Compound, Space group, Functional, Mean atomic volume [Å^3/atom]
rock salt calcium selenide, Fm-3m, LDA, 24.4